| formula | case | theory | remark | result |
|---|---|---|---|---|
| C at the coincidence interface of Cu(111) with Ta-terminated rock-salt TaN(111) | one solute atom per 0.72 nm², matched at 13:9 surface cells, rotated by 13.9°, TaN strained by -2.3% and -2.3% | RPBE | the same calculation in r2SCAN missed its lab check; an idealized interface, with no sites tried inside the TaN; the partner has distorted; the conductor would break within itself first | Rice-Wang embrittlement energy per solute atom, signed negative for embrittlers and positive for cohesion enhancers, solute ending up on the TaN fracture surface -1.20 eV |
| interstitial C at the coincidence interface of C54 TiSi2(001) with bcc Ta(110) | 1.18 nm²/solute atom, surface cells 6:15, twist θ = 10.7°, ε(Ta) = 1.6% and 0.2%, a < b < c | r²SCAN | this method missed its lab check; an idealized interface, with no sites tried inside the Ta; the conductor would break within itself first | Rice-Wang embrittlement energy per solute atom, signed negative for embrittlers and positive for cohesion enhancers, solute ending up on the TiSi₂ fracture surface 0.95 eV; areal change in work of separation caused by the solute (negative if embrittling), solute on the TiSi₂ fracture surface 0.13 J/m^2 |
| Ru-segregated Mo(110)/TiN(001) coincidence interface | 1 solute per 0.84 nm², 12:10 surface unit cell match, twist angle 26.2°, TiN strain -1.9% and -4.1% | RPBE | the same calculation in r2SCAN missed its lab check; an idealized interface, with no sites tried inside the TiN; the fracture surfaces are metastable | solute-induced change in the work of separation per solute atom in the Rice-Wang model, solute on the Mo side after fracture (negative = embrittling) -0.26 eV |
| interstitial F at the Σ5 (310)[001] symmetric tilt grain boundary in θ-CuAl2 | Γ = 1/0.91 atoms/nm² | r²SCAN | not checked against measurements | Rice-Wang embrittlement energy per solute atom, signed negative for embrittlers and positive for cohesion enhancers, solute not redistributed after cleavage -1.40 eV; change in work of separation per unit area (solute left in its as-cleaved position) -0.25 J/m^2; bulk-to-free-surface segregation energy of an interstitial solute in CuAl₂, solute left as cleaved (negative ⇒ segregation favoured) -1.51 eV |
| P substituting for Al at the Σ3 (112)[1-10] symmetric tilt grain boundary in CsCl-type RuAl | one solute atom per 0.87 nm² | GGA-PBEsol | not checked against measurements | change in ideal work of separation per segregant atom, Rice-Wang thermodynamic model, segregant at its most favourable site on either fracture surface (negative if embrittling) -0.79 eV |
| interfacial C in the Mo(110)/Si₃N₄(0001) coincidence interface (beta polymorph of Si₃N₄) | 1 solute per 1.05 nm², 15:2 surface unit cell match, twist angle 19.5°, Si₃N₄ strain 3.6% and 1.5% | r²SCAN | this method missed its lab check; an idealized interface, with no sites tried inside the Si3N4; the fracture surfaces are metastable; includes a transfer of charge that parted faces wouldn't have | Rice-Wang embrittlement energy per solute atom, signed negative for embrittlers and positive for cohesion enhancers, solute ending up on the Si₃N₄ fracture surface 2.35 eV; areal change in work of separation caused by the solute (negative if embrittling), solute on the Si₃N₄ fracture surface 0.36 J/m^2 |
| Zr segregated at the Σ9 (221)[1-10] symmetric tilt grain boundary in bcc Mo | Γ = 1/0.89 atoms/nm² | RPBE | only its sign in r2SCAN was checked against measurements | change in ideal work of separation per segregant atom, Rice-Wang thermodynamic model, segregant at its most favourable site on either fracture surface (negative if embrittling) 0.24 eV |
| S substituting for Mo at the coincidence interface of tetragonal MoSi2(110) with β-Si3N4(0001) | 1 solute per 0.53 nm², 3:1 surface unit cell match, twist angle 29.9°, Si₃N₄ strain 3.1% and 2.8% | RPBE | the same calculation in r2SCAN missed its lab check; an idealized interface, with no sites tried inside the Si3N4; the fracture surfaces are metastable; includes a transfer of charge that parted faces wouldn't have | Rice-Wang embrittlement energy per solute atom, signed negative for embrittlers and positive for cohesion enhancers, solute ending up on the Si₃N₄ fracture surface 0.51 eV |
| interstitial C at the coincidence interface of B20 CoSi(001) with Ru(0001) | one solute atom per 0.96 nm², matched at 5:15 surface cells, rotated by 11.6°, Ru strained by 2.5% and -1.4% | GGA-PBEsol | the same calculation in r2SCAN missed its lab check; an idealized interface, with no sites tried inside the Ru; the interface was relaxed in a higher electronic state; the conductor would break within itself first | solute-induced change in the work of separation per solute atom in the Rice-Wang model, solute on the Ru side after fracture (negative = embrittling) -0.92 eV |
| O incorporated interstitially at the interface of a commensurate heterostructure of tetragonal WSi₂(110) and Ta-terminated WC-type TaN(0001) | 1 solute per 0.71 nm², 4:9 surface unit cell match, twist angle 0.2°, TaN strain 3.1% and 2.3% | RPBE | the same calculation in r2SCAN missed its lab check; an idealized interface, with no sites tried inside the TaN; the conductor would break within itself first | Rice-Wang embrittlement energy per solute atom, signed negative for embrittlers and positive for cohesion enhancers, solute ending up on the TaN fracture surface -2.83 eV |
| Ga impurity at the Σ5 (210)[001] symmetric tilt grain boundary in face-centered cubic Ag | Γ = 1/0.75 atoms/nm² | RPBE | only its sign in r2SCAN was checked against measurements | change in ideal work of separation per segregant atom, Rice-Wang thermodynamic model, segregant at its most favourable site on either fracture surface (negative if embrittling) 0.11 eV |
| Mg substitution for Mo at the (112)[1-10] symmetric tilt GB in C11b-type MoSi₂ | Γ = 1/0.82 atoms/nm² | RPBE | not checked against measurements | change in ideal work of separation per segregant atom, Rice-Wang thermodynamic model, segregant at its most favourable site on either fracture surface (negative if embrittling) -1.56 eV |
| interfacial Ti in the Mo(110)/SiO₂(0001) coincidence interface (crystalline SiO₂, α-quartz structure, O-terminated) | 1 solute per 1.19 nm², 17:6 surface unit cell match, twist angle 4.7°, SiO₂ strain -0.9% and -4.3% | r²SCAN | this method missed its lab check; an idealized interface, with no sites tried inside the SiO2; the partner has distorted; the conductor would break within itself first; the fracture surfaces are metastable; the bare oxygen-rich face may have a lower form | solute-induced change in the work of separation per solute atom in the Rice-Wang model, solute on the Mo side after fracture (negative = embrittling) 0.84 eV; change in work of separation per area for cleavage that leaves the solute on molybdenum 0.11 J/m^2 |
| Ti-segregated Cu(001)/TiN(001) coincidence interface | 1 solute per 0.83 nm², 13:9 surface unit cell match, twist angle 33.7°, TiN strain 1.5% and 1.5% | RPBE | the same calculation in r2SCAN missed its lab check; an idealized interface, with no sites tried inside the TiN | solute-induced change in the work of separation per solute atom in the Rice-Wang model, solute on the Cu side after fracture (negative = embrittling) 1.48 eV |
| Al substituting for Co at the coincidence interface of Si-terminated CoSi2(111) with Ti(0001) | one solute atom per 0.86 nm², matched at 7:12 surface cells, rotated by 10.9°, Ti strained by -2.2% and -2.2% | r²SCAN | this method missed its lab check; an idealized interface, with no sites tried inside the Ti; the partner has distorted; the fracture surfaces are metastable; the host has moments that may be an artifact; the interface was relaxed in a higher electronic state; the conductor would break within itself first | solute-induced change in the work of separation per solute atom in the Rice-Wang model, solute on the Ti side after fracture (negative = embrittling) -1.61 eV; change in work of separation per area for cleavage that leaves the solute on titanium -0.30 J/m^2 |
| N at the Ru(0001)/Ta-terminated WC-type TaN(0001) coincidence interface | 1 solute per 1.01 nm², 16:13 surface unit cell match, twist angle 13.9°, TaN strain 2.2% and 2.2% | RPBE | the same calculation in r2SCAN missed its lab check; an idealized interface, with no sites tried inside the TaN; the conductor would break within itself first | solute-induced change in the work of separation per solute atom in the Rice-Wang model, solute on the Ru side after fracture (negative = embrittling) -0.18 eV |
| C substituting for Si at the coincidence interface of tetragonal WSi2(110) with Si-terminated 3C-SiC(111) | one solute atom per 0.71 nm², matched at 4:9 surface cells, rotated by 0.2°, SiC strained by -1.7% and -2.5% | RPBE | the same calculation in r2SCAN missed its lab check; an idealized interface, with no sites tried inside the SiC; a lower, rearranged form isn't counted | Rice-Wang embrittlement energy per solute atom, signed negative for embrittlers and positive for cohesion enhancers, solute ending up on the WSi₂ fracture surface -0.38 eV |
| NiAl (CsCl prototype), Σ3 (112)[1-10] symmetric tilt GB, H interstitial | Γ = 1/0.80 atoms/nm² | GGA-PBEsol | not checked against measurements | Rice-Wang embrittlement energy per solute atom, signed negative for embrittlers and positive for cohesion enhancers, solute not redistributed after cleavage -0.65 eV |
| interfacial F in the Rh(111)/SiO₂(0001) coincidence interface (crystalline SiO₂, α-quartz structure, O-terminated) | 1 solute per 0.81 nm², 13:4 surface unit cell match, twist angle 13.9°, SiO₂ strain -1.5% and -1.5% | r²SCAN | this method missed its lab check; an idealized interface, with no sites tried inside the SiO2; a lower, rearranged form isn't counted; the host has moments that may be an artifact; the fracture surfaces are metastable; the bare oxygen-rich face may have a lower form | solute-induced change in the work of separation per solute atom in the Rice-Wang model, solute on the Rh side after fracture (negative = embrittling) -2.22 eV; change in work of separation per area for cleavage that leaves the solute on rhodium -0.44 J/m^2 |
| O at the coincidence interface of Cu(111) with β-Si3N4(0001) | one solute atom per 0.50 nm², matched at 9:1 surface cells, rotated by 0°, Si3N4 strained by -0.3% and -0.3% | r²SCAN | this method missed its lab check; an idealized interface, with no sites tried inside the Si3N4; the conductor would break within itself first; the fracture surfaces are metastable | solute-induced change in the work of separation per solute atom in the Rice-Wang model, solute on the Cu side after fracture (negative = embrittling) 0.39 eV; change in work of separation per area for cleavage that leaves the solute on copper 0.13 J/m^2 |
| interstitial H at the metastable form of the coincidence interface of Al-terminated θ-CuAl2(001) with Ta-terminated WC-type TaN(0001) | 1 solute per 1.08 nm², 3:15 surface unit cell match, twist angle 15°, TaN strain 0.1% and -3.7% | GGA-PBEsol | the same calculation in r2SCAN missed its lab check; an idealized interface, with no sites tried inside the TaN; the clean interface may be only metastable; the fracture surfaces are metastable; the conductor would break within itself first | Rice-Wang embrittlement energy per solute atom, signed negative for embrittlers and positive for cohesion enhancers, solute ending up on the TaN fracture surface -1.23 eV |
| antimony substituted for silicon at the (101) twin boundary in C54-structured TiSi₂ | 1 solute atom per 0.80 nm², axes chosen with a < b < c | GGA-PBEsol | not checked against measurements | change in ideal work of separation per segregant atom, Rice-Wang thermodynamic model, segregant at its most favourable site on either fracture surface (negative if embrittling) -1.92 eV |
| Mn at the Σ5 (001) twist GB in fcc Rh | Γ = 1/0.72 atoms/nm² | RPBE | only its sign in r2SCAN was checked against measurements | change in ideal work of separation per segregant atom, Rice-Wang thermodynamic model, segregant at its most favourable site on either fracture surface (negative if embrittling) -0.02 eV |
| S segregated to the coincidence interface between Rh(111) and Ti(0001) | Γ = 1/1.00 atoms/nm², 16:13 interface supercell, twisted by 13.9°, Ti lattice strained 1.6% and 1.6% | r²SCAN | this method missed its lab check; an idealized interface, with no sites tried inside the Ti; a lower, rearranged form isn't counted; the conductor would break within itself first | solute-induced change in the work of separation per solute atom in the Rice-Wang model, solute on the Rh side after fracture (negative = embrittling) -2.31 eV; change in work of separation per area for cleavage that leaves the solute on rhodium -0.37 J/m^2 |